In₀.₇₃₃La₀.₂₆₇Te (Fm3̄m), random substitutional alloy by r2SCAN+rVV10 -> energy of formation -0.78 eV per atom
AlN, sulfur–boron defect pair (S_N–B_Al) by r2SCAN -> transition level above valence band (+1/-1) 4.54 eV
C₁₂H₁₂CdN₁₂ (110) surface (P1̄), terminated by H over H and N, from the bulk band edges by r2SCAN+rVV10 -> ionization potential 6.54 eV
Bi₆WO₁₂ (R3̄), interstitial bismuth (Biᵢ) by DD-RSH-CAM -> transition level above valence band (+3/+1) 2.43 eV, transition level below conduction band (+3/+1) 1.41 eV, transition level above valence band (+1/-1) 2.68 eV, transition level below conduction band (+1/-1) 1.16 eV
MgAl2SiN4 (I-42m), Mg on Al's site, in the growth that favours it most by r2SCAN with HSE06 band edges (remark: further charges may be stable) -> formation energy with Fermi level in mid gap 0.89 eV
C₁₂H₈Cl₂CoN₄S₂ (100) surface (P1̄), terminated by half a layer of H over CH (out of C₂HS), Cl, half a layer of C, CS, H, C, N, HN, C, C, Co, C, C, HN, N, C, H, H, CS, Cl, 2 C, Cl, H, C, C₂HS, 2 C, N, 2 H and CHN, from the bulk band edges by HSE06 -> electron affinity 2.97 eV
GdCo₂Ge₂ (I4/mmm) by r2SCAN -> volume 15.7 Å³ per atom
YIrIn₅ (001) surface (P4/mmm), terminated by 2 In over Ir and, on the other side, terminated by YIn over 2 In by r2SCAN -> mean surface energy 0.95 J/m², mean tensile surface stress averaged over directions 1.4 N/m
Sr₂Sc₂(B₂O₅)(BO₃)₂ (P1̄), lithium-for-strontium substitution (Li_Sr) by r2SCAN with HSE06 band edges (remark: further charges may be stable) -> transition level above valence band (0/-1) 1.57 eV, transition level below conduction band (0/-1) 4.89 eV
Ba₂Si₃O₈ (P2₁/c), phosphorus-for-silicon substitution (P_Si), site multiplicity 4, Wyckoff letter e, coordinates 0.15 0.18 0.39 by r2SCAN with HSE06 band edges (remark: further charges may be stable) -> transition level above valence band (+1/-1) 4.90 eV, transition level below conduction band (+1/-1) 1.40 eV
Y₂SiSe (100) surface (I4₁/amd), terminated by Y₂SiSe over Y₂SiSe by r2SCAN -> surface energy 0.74 J/m²
bixbyite In2O3 (Ia-3), F on O's site next to a vacancy of In by r2SCAN (remark: the host may rearrange around F_O–v_In(+2); the host may rearrange around v_In(+1)) -> binding energy (positive if they attract) (F_O(+1) + v_In(+1) → F_O–v_In(+2)) 0.54 eV
Sc₃ZrN₄ (110) surface (Cmmm), terminated by half a layer of Sc over 2 N by r2SCAN -> work function 3.38 eV
ordered Mg₀.₇₅Hg₀.₂₅Te (P4̄3m), nitrogen-for-tellurium substitution (N_Te) by r2SCAN+rVV10 with HSE06 band edges -> emission width at 300 K (electron capture at charge 0) 0.39 eV
spinel Dy₂CdS₄ (100) surface, terminated by half a layer of Cd over Dy₂S₄, from the bulk band edges by HSE06 (remark: 4f levels left out) -> electron affinity 4.39 eV
Cd4Te3S (Pmn21), (010) surface, ending in Cd2Te2 over CdS, from the bulk band edges by r2SCAN+rVV10 -> ionization potential 5.69 eV